First-principles data

With collision-limit rate theory on CCSD(T)//ωB97X-D3(BJ), we obtain for the gas-phase protolysis CuI + CH3OH → Cu(CH3O) + HI (remark: the same calculation in ωB97M-V missed its lab check on rates; no saddle was found, and the real rate may be far lower) an upper-bound log₁₀[k_∞(100 °C)/(cm³ molec⁻¹ s⁻¹)] of -33.0, an upper-bound log₁₀[k_∞(200 °C)/(cm³ molec⁻¹ s⁻¹)] of -28.0, an upper-bound log₁₀[k_∞(300 °C)/(cm³ molec⁻¹ s⁻¹)] of -24.7 and an upper-bound log₁₀[k_∞(400 °C)/(cm³ molec⁻¹ s⁻¹)] of -22.4.